Crystal, Functional, Remark, Energy of the substitutional S above the most stable state of S there [eV], Energy of the pair of substitutional S and a vacancy on Rh sites above the most stable state of S there [eV], Energy of the S interstitial or interstitialcy above the most stable state of S there [eV]
sulfur diffusion along the Σ5 (210)[001] symmetric tilt grain boundary in fcc rhodium, PBEsol, the same calculation in r2SCAN missed its lab check, 0.00, 0.98, 0.06